{"formula": "bare Ru(0001)", "case": "surface Ru atom (bonded to 9 Ru, and to N of the adsorbate; level with the adsorbate-free surface's top heavy atom; one of 2 alike) beside the adsorbed product of the step SiMe3(NMe2) → SiMe3* + NMe2*, coverage 0.99 per nm²", "xc": "r2SCAN on r2SCAN+rVV10 geometries", "remark": "the product may have lower forms", "ground-state partial charge on Ru from Bader analysis [e]": 0.14, "net Bader charge of the core-ionized ruthenium atom, core-hole charge included [e]": -0.16}